DFT results

When the reaction MoO2Cl2 → MoOCl2* + O* at a full inhibitor layer of ethanol (bound by EtOH → C2H5O* + ½ H2; 6.7 per nm²), less one molecule per cell, on bare W(110) surface (1.48 nm² cell, gas at 10 Pa) is calculated with transition-state theory on r²SCAN+rVV10 (remark: not checked against measurements; from a constrained structure, not a true saddle; other bonds change too; the adsorbed precursor is ionized, so this holds only at about one per cell; the reference layer relaxed to a lower form; the top may be a constrained point on the way into the layer; the top of the way in, as none of the reaction's own was located; with estimated vibrations), the base-10 logarithm of the per-site net rate in s⁻¹ at 250 °C, assuming no competing reactions is 4.2, the base-10 logarithm of the per-site net rate in s⁻¹ at 400 °C, assuming no competing reactions is 4.1 and the base-10 logarithm of the per-site net rate in s⁻¹ at 550 °C, assuming no competing reactions is 4.0. When bis(cyclopentadienyl)ruthenium adsorbed on hydroxylated α-cristobalite SiO₂(101) (4.9 single silanols/nm²) (1.63 nm² cell) is calculated with transition-state theory on optB88-vdW//r²SCAN+rVV10 (remark: not checked against measurements), the Arrhenius desorption activation energy of the intact molecule at 250 °C is 0.80 eV, the log10 of the rate coefficient for molecular desorption in s⁻¹ at 150 °C is 6.9, the log10 of the rate coefficient for molecular desorption in s⁻¹ at 250 °C is 8.8, the log10 of the rate coefficient for molecular desorption in s⁻¹ at 350 °C is 10.0 and the log10 of the rate coefficient for molecular desorption in s⁻¹ at 450 °C is 10.9.